cubic BaIrSi (space group P2₁3, No. 198) by r2SCAN → net magnetization 0.00 μB per atom
orthorhombic Sm₃Pd₃Ga₈ (space group Immm, No. 71) by r2SCAN → shear modulus 56 GPa, Young's modulus E 141 GPa